DFT results

the reaction 11 NiSi2(s) + NiCp2(g) → 12 NiSi(s) + 10 SiC(s) + 5 H2(g) by r2SCAN+rVV10//rev-vdW-DF2 (remark: this method missed its lab check, putting depositions too far uphill) => reaction energy (electronic) -8.64 eV, free energy change of the reaction at 200 °C, 1 bar of each gas -10.99 eV, free energy change of the reaction at 300 °C, 1 bar of each gas -11.25 eV, free energy change of the reaction at 400 °C, 1 bar of each gas -11.52 eV